First-principles data

ωB97M-V//ωB97X-D3(BJ) predicts that the gas-phase dissociative ionization e⁻ + MoI3 → MoI2 + I⁺ + 2 e⁻ (remark: not checked against measurements; includes a large, rough spin-orbit shift) has a thermochemical threshold energy at 0 K of 12.72 eV.
B2GP-PLYP-D3(BJ)//ωB97X-D3(BJ) gives the gas-phase dissociative ionization e⁻ + BMe2(OAc) → BMe(OAc) + CH3⁺ + 2 e⁻ (remark: not checked against measurements) a thermochemical threshold energy at 0 K of 13.20 eV.
B2GP-PLYP-D3(BJ)//ωB97X-D3(BJ) predicts that gas-phase negative ion formation via e⁻ + CuF(OH) → Cu(OH)⁻ + F (remark: not checked against measurements; the double hybrid and the other functionals disagree) has a thermochemical threshold energy at 0 K of 2.26 eV.
PBE0-D3(BJ)//ωB97X-D3(BJ) predicts that the gas-phase ion-pair formation e⁻ + NCl2Br → NCl2⁺ + Br⁻ + e⁻ (remark: not checked against measurements) has a thermochemical threshold energy at 0 K of 7.77 eV.
ωB97M-V//ωB97X-D3(BJ) predicts that dissociative ionization of gas-phase Zr(O)H2 by electron impact to give Zr(O)H⁺ + H + 2e⁻ (remark: not checked against measurements) has a thermochemical threshold energy at 0 K of 9.97 eV.
B2GP-PLYP-D3(BJ)//ωB97X-D3(BJ) gives gas-phase negative ion formation via e⁻ + SnH2Cl2 → SnH2Cl⁻ + Cl (remark: not checked against measurements) a thermochemical threshold energy at 0 K of 1.32 eV.
ωB97M-V//ωB97X-D3(BJ) gives the gas-phase electron-impact dissociative ionization SiHCl2Br + e⁻ → H⁺ + SiCl2Br + 2e⁻ (remark: not checked against measurements) a thermochemical threshold energy at 0 K of 17.32 eV.
B2GP-PLYP-D3(BJ)//ωB97X-D3(BJ) predicts that gas-phase H2O⁺ formation via e⁻ + GaH(OH2) → GaH + H2O⁺ + 2e⁻ (remark: not checked against measurements) has a thermochemical threshold energy at 0 K of 12.73 eV.
r2SCAN-D4//ωB97X-D3(BJ) predicts that the gas-phase electron-impact dissociative ionization RuBr(CO)4 + e⁻ → Br⁺ + Ru(CO)4 + 2e⁻ (remark: not checked against measurements) has a thermochemical threshold energy at 0 K of 14.28 eV.
PBE0-D3(BJ)//ωB97X-D3(BJ) predicts that the gas-phase ion-pair formation e⁻ + InCl(NMe3) → In(NMe3)⁺ + Cl⁻ + e⁻ (remark: not checked against measurements) has a thermochemical threshold energy at 0 K of 5.79 eV.
ωB97M-V//ωB97X-D3(BJ) gives the gas-phase DEA reaction e⁻ + GeBr → Ge + Br⁻ (remark: not checked against measurements; an atom's spin-orbit lowering may be too small) a thermochemical threshold energy at 0 K of 0.20 eV.
r2SCAN-D4//ωB97X-D3(BJ) predicts that the gas-phase dissociative electron attachment e⁻ + thiophene → C4H3S⁻ (SMILES [c]1ccsc1) + H (remark: not checked against measurements) has a thermochemical threshold energy at 0 K of 3.31 eV.
PBE0-D3(BJ)//ωB97X-D3(BJ) predicts that the gas-phase dissociative electron attachment e⁻ + Li(dmae) → Li + dmae⁻ (dmae: 2-dimethylaminoethoxo) (remark: not checked against measurements) has a thermochemical threshold energy at 0 K of 2.36 eV.
CCSD(T)//ωB97X-D3(BJ) gives dissociative electron attachment to gas-phase SnF(OH) forming OH⁻ and SnF (remark: not checked against measurements) a thermochemical threshold energy at 0 K of 2.39 eV.
PBE0-D3(BJ)//ωB97X-D3(BJ) predicts that the gas-phase dissociative electron attachment e⁻ + SiMe2Cl → SiMeCl⁻ + CH3 (remark: not checked against measurements) has a thermochemical threshold energy at 0 K of 1.60 eV.
PBE0-D3(BJ)//ωB97X-D3(BJ) predicts that the gas-phase dissociative electron attachment e⁻ + PH2(NEt2) → PH(NEt2) + H⁻ (remark: not checked against measurements) has a thermochemical threshold energy at 0 K of 2.37 eV.
r2SCAN-D4//ωB97X-D3(BJ) predicts that the gas-phase dissociative ionization e⁻ + AlMe2(CH2SiMe3) → AlMe2 + CH2SiMe3⁺ (rearranged) + 2 e⁻ (remark: not checked against measurements) has a thermochemical threshold energy at 0 K of 9.90 eV.
B2GP-PLYP-D3(BJ)//ωB97X-D3(BJ) predicts that the gas-phase ion-pair formation e⁻ + SnMe3(SiH3) → SnMe2(SiH3)⁺ + CH3⁻ + e⁻ (remark: not checked against measurements) has a thermochemical threshold energy at 0 K of 9.27 eV.
r2SCAN-D4//ωB97X-D3(BJ) gives the gas-phase dissociative ionization e⁻ + Ta(SiCl3)Cl4 → Ta(SiCl3)Cl3 + Cl⁺ + 2 e⁻ (remark: not checked against measurements) a thermochemical threshold energy at 0 K of 16.88 eV.
B2GP-PLYP-D3(BJ)//ωB97X-D3(BJ) gives dissociative electron attachment to gas-phase BF2Br yielding F⁻ and BFBr (remark: not checked against measurements) a thermochemical threshold energy at 0 K of 3.76 eV.
B2GP-PLYP-D3(BJ)//ωB97X-D3(BJ) gives the gas-phase ion-pair dissociation e⁻ + AsO2H → AsO2⁺ + H⁻ + e⁻ (remark: not checked against measurements) a thermochemical threshold energy at 0 K of 12.62 eV.
CCSD(T)//ωB97X-D3(BJ) gives the gas-phase dissociative electron attachment e⁻ + InH(OEt) → In(OEt) + H⁻ (remark: not checked against measurements) a thermochemical threshold energy at 0 K of 0.10 eV.
PBE0-D3(BJ)//ωB97X-D3(BJ) gives the gas-phase ion-pair formation e⁻ + Fe(allyl) → Fe⁺ + allyl⁻ + e⁻ (remark: not checked against measurements; a ground state's spin is unsure) a thermochemical threshold energy at 0 K of 8.70 eV.
B2GP-PLYP-D3(BJ)//ωB97X-D3(BJ) predicts that the gas-phase dissociative electron attachment e⁻ + AlMeF2 → AlMeF + F⁻ (remark: not checked against measurements) has a thermochemical threshold energy at 0 K of 3.42 eV.
PBE0-D3(BJ)//ωB97X-D3(BJ) predicts that the gas-phase electron-impact dissociative ionization e + CH3CO → CO⁺ + CH3 + 2e (parent molecule: acetyl radical) (remark: not checked against measurements) has a thermochemical threshold energy at 0 K of 14.75 eV.
B2GP-PLYP-D3(BJ)//ωB97X-D3(BJ) predicts that the gas-phase ion-pair formation e⁻ + AlMe(iBu) → AlMe⁺ + iBu⁻ + e⁻ (remark: not checked against measurements) has a thermochemical threshold energy at 0 K of 9.39 eV.
ωB97M-V//ωB97X-D3(BJ) gives the gas-phase dissociative electron attachment e⁻ + ZrCpH3 → ZrCpH2 + H⁻ (remark: not checked against measurements) a thermochemical threshold energy at 0 K of 2.33 eV.
CCSD(T)//ωB97X-D3(BJ) predicts that the gas-phase electron-impact dissociative ionization SnHBr2 + e⁻ → H⁺ + SnBr2 + 2e⁻ (remark: not checked against measurements) has a thermochemical threshold energy at 0 K of 14.67 eV.
r2SCAN-D4//ωB97X-D3(BJ) gives the gas-phase dissociative electron attachment e⁻ + V(NEtMe) → V⁻ + NEtMe (remark: not checked against measurements) a thermochemical threshold energy at 0 K of 2.56 eV.
CCSD(T)//ωB97X-D3(BJ) predicts that the gas-phase dipolar dissociation e⁻ + CH2FCF2 → CF2⁻ + CH2F⁺ + e⁻ (parent molecule: 1,1,2-trifluoroethyl radical) (remark: not checked against measurements) has a thermochemical threshold energy at 0 K of 11.19 eV.
PBE0-D3(BJ)//ωB97X-D3(BJ) predicts that the gas-phase electron-impact dissociative ionization GeF2Cl + e⁻ → F⁺ + GeFCl + 2e⁻ (remark: not checked against measurements) has a thermochemical threshold energy at 0 K of 20.45 eV.
CCSD(T)//ωB97X-D3(BJ) predicts that the gas-phase electron-impact dissociative ionization ScH2(NH2) + e⁻ → H⁺ + ScH(NH2) + 2e⁻ (remark: not checked against measurements) has a thermochemical threshold energy at 0 K of 16.80 eV.